Computed values

Task: estimate the hybrid DFT (HSE06) result for EuMg₂Ag (Cmcm).
Answer: density of electronic states g(E) within roughly 0.4 eV on either side of the Fermi level 0.490 states/eV per atom, spin polarization around the Fermi energy 5.96 %, largest normal-mode wavenumber at the simulation cell's Brillouin-zone center 218.3 cm^-1 and largest atomic spin magnetic moment 7.018 μ_B

Task: estimate the DFT (LDA) result for Nb₆TeSe (Pm3̄).
Answer: density of electronic states g(E) within roughly 0.4 eV on either side of the Fermi level 0.553 states/eV per atom and energy relative to the composition-weighted average of Nb₃Te and Nb₃Se in their Pm3̄n forms 19.16 meV atom⁻¹

Task: estimate the optB86b-vdW result for Mn₂CoPt (P4/mmm).
Answer: density of electronic states g(E) within roughly 0.4 eV on either side of the Fermi level 1.381 states/eV per atom, spin polarization around the Fermi energy 33.86 %, largest atomic spin magnetic moment 1.555 μ_B and energy relative to the composition-weighted average of Co₃Pt and Mn₃Pt in their Pm3̄m forms -6.579 meV atom⁻¹

Q: What does DFT-PBEsol give for VRh (P2/m)?
A: The density of electronic states g(E) within roughly 0.4 eV on either side of the Fermi level is 0.813 states/eV per atom.

Q: What does DFT (r2SCAN) give for Ta₂W₃Mo (Amm2)?
A: The density of electronic states g(E) within roughly 0.4 eV on either side of the Fermi level is 0.447 states/eV per atom, the largest normal-mode wavenumber at the simulation cell's Brillouin-zone center is 240.8 cm^-1 and the energy relative to the composition-weighted average of W₅Mo and Ta₅Mo in their Cmmm forms is -95.49 meV atom⁻¹.

Q: What does r2SCAN+rVV10+SOC give for BaCuAg (Amm2)?
A: The density of electronic states g(E) within roughly 0.4 eV on either side of the Fermi level is 0.431 states/eV per atom.

Q: What does rVV10 give for TiMo₃S₂Se₆ (P3m1) (under biaxial strain of -3% in the (0001) plane)?
A: The density of electronic states g(E) within roughly 0.4 eV on either side of the Fermi level is 0.224 states/eV per atom, the total energy per atom referenced to zero strain is 23.89 meV atom⁻¹ and the ⟨σ∥⟩ (tension positive) is -6.189 GPa.

Task: estimate the AM05 result for Zr₃Ta₆BC₂ (C2/m).
Answer: density of electronic states g(E) within roughly 0.4 eV on either side of the Fermi level 0.586 states/eV per atom

Task: estimate the hybrid DFT (HSE06) result for TaRh₂Al (P4/mmm).
Answer: density of electronic states g(E) within roughly 0.4 eV on either side of the Fermi level 0.416 states/eV per atom

Task: estimate the DFT (r2SCAN) result for Pt₄Pd₄MgCd (C2/m).
Answer: density of electronic states g(E) within roughly 0.4 eV on either side of the Fermi level 0.933 states/eV per atom and largest normal-mode wavenumber at the simulation cell's Brillouin-zone center 298.9 cm^-1

Q: What does r2SCAN+rVV10 give for Ni9InSb2 (P-3m1)?
A: The density of electronic states g(E) within roughly 0.4 eV on either side of the Fermi level is 0.644 states/eV per atom.

Q: What does HISS give for Ta₂V₂Si₄Sb₃P (I4mm)?
A: The density of electronic states g(E) within roughly 0.4 eV on either side of the Fermi level is 0.139 states/eV per atom and the energy relative to the composition-weighted average of TaVSi₂Sb₂ and TaVSi₂P₂ in their P4mm forms is 78.48 meV atom⁻¹.

Q: What does mTASK give for Sn2ReMoS8 (P3m1)?
A: The density of electronic states g(E) within roughly 0.4 eV on either side of the Fermi level is 0.171 states/eV per atom.

Task: estimate the DFT-PBEsol result for InB₄As₅ (Imm2).
Answer: density of electronic states g(E) within roughly 0.4 eV on either side of the Fermi level 0.099 states/eV per atom and largest normal-mode wavenumber at the simulation cell's Brillouin-zone center 666.3 cm^-1

Q: What does r2SCAN+rVV10 give for Pd₃InSn₂ (Cmmm)?
A: The density of electronic states g(E) within roughly 0.4 eV on either side of the Fermi level is 0.313 states/eV per atom.

Task: estimate the DFT (LDA) result for ZrNbGa (I4/mmm).
Answer: density of electronic states g(E) within roughly 0.4 eV on either side of the Fermi level 0.794 states/eV per atom